[r2SCAN ΔSCF on r2SCAN+rVV10 geometries] bare monoclinic HfO2(001), surface Hf atom (bonded to 6 O; 1.1 Å below the surface's top heavy atom; one of 4 alike) (remark: its lab check passed, but had no case like this; the surface is metastable, as it has a lower form; its calibration, in a metal, may not carry over; less sure for a transition metal in a compound): core-level Hf 4f7/2 binding energy (from the vacuum level, calibrated to one measured line) = 21.97 eV
[optB88-vdW//rev-vdW-DF2] reaction AlH2(acac)* → AlH(acac)* + H* on Al/Ir-terminated IrAl(110), acac: acetylacetonate (remark: the same calculation in rev-vdW-DF2 missed its lab check; a bond is so stretched that an adsorbate may be little more than its pieces): activation barrier from the adsorbed reactant = 0.18 eV